Simulation summary

tetragonal DyMg4CuAg4 (P4mm, No. 99), temperature: 800
functional: PET-OMat
mean linear thermal expansion coefficient from 300 to 800 K by molecular dynamics with a universal interatomic potential: 26.6 ×10⁻⁶ K⁻¹
axial CTE anisotropy α_max − α_min (300–800 K, universal MLIP MD): 20.7 ×10⁻⁶ K⁻¹

HgInSbTe (R3m), temperature: 800
functional: PET-MAD
mean linear thermal expansion coefficient from 300 to 800 K by molecular dynamics with a universal interatomic potential: 8.5 ×10⁻⁶ K⁻¹
axial CTE anisotropy α_max − α_min (300–800 K, universal MLIP MD): 3.1 ×10⁻⁶ K⁻¹

rhombohedral CaSnF6 (R-3, No. 148), temperature: 800
functional: PET-MAD
mean linear thermal expansion coefficient from 300 to 800 K by molecular dynamics with a universal interatomic potential: 28.7 ×10⁻⁶ K⁻¹